Task: estimate the DFT-r2SCAN result for SrAg4 (I4/mmm) (under biaxial strain of +0.8% in the (100) plane).
Answer: calculated band gap 0.00 eV

Q: What does DFT-PBEsol give for Ba2AgAuIn (Imm2) (uniaxial strain ε = -1.2% along [010])?
A: The calculated band gap is 0.00 eV.

Q: What does GW (G₀W₀@LDA) give for rhombohedral perovskite KNbO3?
A: The calculated band gap is 3.59 eV.

Q: What does WC give for Mg3Al3Si2TaO14 (P321)?
A: The calculated band gap is 4.38 eV.

Task: estimate the DFT-r2SCAN result for V6CrGe (R-3).
Answer: calculated band gap 0.00 eV

Q: What does PBEsol+D3(BJ) give for CsKIn2F6 (R3)?
A: The calculated band gap is 2.98 eV.

Task: estimate the DFT-HSE06 result for MgBe4SSe4 (R3m) (+3% biaxial strain in the (10-10) plane, other dimensions held).
Answer: calculated band gap 3.05 eV

Task: estimate the TM result for Ir3PtCu (R3m) (at 2.5 GPa).
Answer: calculated band gap 0.00 eV

Experiment gives unstrained VC0.5 (alloy, orthorhombic, Pbcn) a band gap of 0 eV (a metal, no gap).
Task: estimate the SCAN result for CV2 (P-3m1) (under biaxial strain of +1% in the (11-20) plane).
Answer: calculated band gap 0.00 eV

Task: estimate the DFT (LDA) result for K2Hg2STeSe (Cm).
Answer: calculated band gap 0.45 eV

Task: estimate the WC result for Mn4HgGaC2 (P-6m2) (FM ordering).
Answer: calculated band gap 0.00 eV

Q: What does PBEsol+DMFT give for Mo3Pt12Al (P4/mmm)?
A: The calculated band gap is 0.00 eV.